amorphous InGaZnO4 of low density (5.24 g/cm³), In atom (with a share of the trapped electrons; neighbours O at 2.10, 2.20 and 2.29 Å; nearest metal In at 2.74 Å; 4.5 Å from the defect) at interstitial H (charge -1; as a hydroxyl; nearest metals Zn at 2.6 Å, In at 2.7 Å, In at 2.7 Å, Ga at 3.0 Å and Ga at 3.3 Å); LAK on r2SCAN geometries (remark: such values missed their lab check, which had only other elements; a learned potential made the glass; metals trap two of the electrons, and in HSE06 such forms are almost never as stable as charge +1; includes a lasting rearrangement of the glass); C_Q(¹¹⁵In) -432 MHz; electric field gradient asymmetry parameter 0.23